{"formula": "ZrS (010)", "sg": "C2/m", "xc": "r²SCAN", "work function [eV]": 3.4}
{"formula": "Nb5N6", "sg": "P63/mcm", "case": "(11-23) surface", "xc": "r²SCAN", "work function [eV]": 3.8}
{"formula": "AcTe3 (001)", "sg": "P2_1/m", "xc": "r2SCAN+rVV10", "work function [eV]": 5.6}
{"formula": "Th2O2S (10-12)", "sg": "P-3m1", "xc": "r²SCAN", "work function [eV]": 2.5}
{"formula": "IrY2LaN (132)", "sg": "Cmcm", "xc": "r²SCAN", "work function [eV]": 2.6}
{"formula": "Al2Zr4CaC3 (0001)", "sg": "P-3m1", "xc": "r²SCAN", "work function [eV]": 2.9}
{"formula": "Co2MnB (120)", "sg": "Pnma", "xc": "r²SCAN", "work function [eV]": 4.3}
{"formula": "Ti7Ga4O16 (10-17)", "sg": "R-3m", "xc": "r²SCAN", "work function [eV]": 4.7}
{"formula": "AlZr3Ge2Si3 (120)", "sg": "Cmcm", "xc": "r²SCAN", "work function [eV]": 4.0}
{"formula": "half-Heusler SnInLi (310)", "xc": "r²SCAN", "work function [eV]": 4.0}
{"formula": "YZn2", "sg": "Imma", "case": "(121) surface", "xc": "r²SCAN", "work function [eV]": 3.6}
{"formula": "hcp Cd (0001)", "xc": "r2SCAN+rVV10", "work function [eV]": 4.0, "expt.": "Cd (P63/mmc): work function = 4.1 eV (average value)"}
{"formula": "Al9Ru2Ba (10-10)", "sg": "P6/mmm", "xc": "r²SCAN", "work function [eV]": 3.5}
{"formula": "Ga2Pt2Ba5O5 (111)", "sg": "P4/nmm", "xc": "r²SCAN", "work function [eV]": 2.1}
{"formula": "AlGd (120)", "sg": "Pbcm", "xc": "r²SCAN", "work function [eV]": 2.9}
{"formula": "Nb4Ba2O7 (001)", "sg": "I4/mmm", "xc": "r²SCAN", "work function [eV]": 1.1}
{"formula": "NiHfP (001)", "sg": "Pnma", "case": "NM calculation", "xc": "r²SCAN", "work function [eV]": 4.5}
{"formula": "Zr4Tl2Te5 (0001)", "sg": "R3m", "xc": "r2SCAN+rVV10", "work function [eV]": 2.9}
{"formula": "Hf3UC4 (021)", "sg": "Cmmm", "xc": "r²SCAN", "work function [eV]": 3.1}
{"formula": "epsilon-ZrH2", "sg": "I4/mmm", "case": "(112) surface", "xc": "r²SCAN", "work function [eV]": 3.4}
{"formula": "CuAu5In", "sg": "P21/m", "case": "(010) surface", "xc": "r²SCAN", "work function [eV]": 4.9}
{"formula": "ordered NiGa0.5Al0.5 (110)", "sg": "Fm-3m", "case": "NM calculation", "xc": "r²SCAN", "work function [eV]": 4.8}
{"formula": "Zr3KC2S2 (0001)", "sg": "R-3m", "xc": "r²SCAN", "work function [eV]": 2.1}
{"formula": "Ni8P", "sg": "Cmmm", "case": "(110) surface", "xc": "LDA", "work function [eV]": 5.0}